Computed values

*HfCl4 + *H → *HfCl3 + *HCl on the mixed Hf/N-terminated HfN(100) surface by harmonic transition-state theory on RPBE//rev-vdW-DF2 (remark: the program warned about an electronic state; freeing the products takes more than this barrier; probably too high; only an estimate, as no saddle converged; a reactant or product has no intact minimum) → log10 of the forward rate constant in s⁻¹ (200 °C, per site at unit coverages) -16.6, log10 of the forward rate constant in s⁻¹ (300 °C, per site at unit coverages) -11.1, log10 of the forward rate constant in s⁻¹ (400 °C, per site at unit coverages) -7.2